Computed values

1. RbOsO3F3 (R3): DFT-r2SCAN formation energy per atom -1.9 eV/atom
2. LaIr3 (R-3m): DFT-r2SCAN formation energy per atom -0.6 eV/atom